Compound; Space group; System; Method; Remark; Calculated widest gap near the Fermi level [eV]; Calculated gap between filled and empty levels [eV]; measured
ZrTiSn2Se8; P3m1; Pb substituting for Sn (site 2 of 2), 1 in 6; HSE06+D3(BJ); -; 0.607; 0.607; -
KNa2PO3S; Cm; neutral O vacancy (site 2 of 2), 32-atom cell; DD-r2SCANH; -; 6.010; 6.010; -
AsGa7P4Sb2; Cm; neutral missing Ga atom (site 2 of 7), 28-atom cell; DFT (PBEsol); doubtful: it relaxed to a cell whose proportions differ from the given one's by over 8%; 0.409; 0.000; -
In3Ga2Sb5; F222; Ge substituting for Sb (site 3 of 3), 1 in 15; HSE06 hybrid DFT; -; 0.212; 0.000; -
HfZrSn2S8; I-4m2; neutral Sn vacancy (site 1 of 2), 24-atom cell; HSE06 hybrid DFT; -; 1.071; 1.071; -
aluminium antimonide; -; -; evGW@r2SCAN; -; 1.738; 1.738; band gap 1.63 eV (300 K, bulk)
epsilon-molybdic anhydride; -; -; DFT-LDA; -; 1.880; 1.880; MoO3 (α, orthorhombic): band gap 3.0 eV (bulk, approximate value)
Al11N12Na; R3; far pair; r2SCAN meta-GGA; -; 2.896; 0.438; -